{"compound": "Li₂TlP", "space_group": "Fm3̄m", "method": "r2SCANh", "cell volume per atom [Å³/atom]": 17.7}
{"compound": "Ge₂SiC", "space_group": "Pmm2", "system": "under biaxial strain of -1.5% in the (001) plane", "method": "r2SCAN+D3(BJ)-ATM", "electronic density of states near the Fermi level (within about 0.2 eV) [states/eV per atom]": 0.210, "avg. Fermi velocity v_F [10⁵ m/s]": 9.734}
{"compound": "PtMoTe₄", "space_group": "P6̄m2", "method": "r2SCAN+rVV10", "E_form [eV atom⁻¹]": -0.16}
{"compound": "Sn₃HgSeTe₃", "space_group": "Amm2", "method": "mBEEF", "cell volume per atom [Å³/atom]": 31.2}
{"compound": "ordered Cd₀.₂Zn₀.₈Te", "space_group": "R3m", "method": "PBEsol", "remark": "doubtful", "static ε_r": 11.7}
{"compound": "HfSn₂S₃Se₃", "space_group": "P3m1", "method": "PBEsol+SOC", "hole effective mass (harmonic mean over directions) [m0]": 0.285}
{"compound": "ordered SnS₁.₅Te₀.₅", "space_group": "Pm", "method": "r2SCAN+D3(BJ)", "theoretical direct band gap [eV]": 0.314}
{"compound": "ordered PbSi₀.₂₅Ge₀.₇₅", "space_group": "R3m", "method": "LDA", "E_form [eV atom⁻¹]": 0.32}